{"formula": "Hf4Ru2NiGa", "sg": "R-3m", "xc": "r²SCAN", "theoretical band gap [eV]": 0.00}
{"formula": "tetragonal Pb₂Cd₃SeTe₄", "sg": "I4mm, #107", "xc": "HSE06", "theoretical band gap [eV]": 0.00}